PBEsol on HSE06 geometries gives the vacancy–fluorine complex (VGa–FN) in GaN (charge 0, spin 1/2, about C1 symmetry, nucleus: Ga with 4 N at 1.94 to 1.95 Å, 4.74 Å from the atom with the most spin) a ⁶⁹Ga nuclear quadrupole coupling eQV_zz/h of 1.75 MHz and a local spin population from Voronoi analysis of 0.003 electrons. DD-PBE0 on HSE06 geometries predicts that a gallium vacancy (VGa) in beta-Ga2O3 in C2/m (charge +2, spin 3/2, on the Ga site with 4 O at a mean 1.84 Å, about C1 symmetry, nucleus: Ga with 6 O at 1.90 to 2.11 Å, 1.98 Å from the atom with the most spin) (remark: a lower, rearranged state exists; the state is in doubt; the ground state is unsure) has a ⁶⁹Ga nuclear quadrupole coupling eQV_zz/h of 17.9 MHz and a local spin population from Voronoi analysis of -0.007 electrons. r²SCAN on HSE06 geometries predicts that Ga on Zn's site next to Zn on Ga's site in InGaZnO4 in P2/m (Ga and Zn ordered in rows, charge +1, spin 1/2, about C1 symmetry, nucleus: Ga with 5 O at 1.88 to 2.01 Å, 1.95 Å from the atom with the most spin) has a ⁶⁹Ga nuclear quadrupole coupling eQV_zz/h of 18.1 MHz and a local spin population from Voronoi analysis of -0.009 electrons. DD-PBE0 on HSE06 geometries predicts that the vacancy–gallium complex (VZn–GaZn) in ZnO (charge 0, spin 1/2, about C1 symmetry, nucleus: Ga with 4 O at 1.80 to 1.90 Å, part of the defect, 4.77 Å from the atom with the most spin) has a ⁶⁹Ga nuclear quadrupole coupling eQV_zz/h of -21.7 MHz and a local spin population from Voronoi analysis of 0.000 electrons.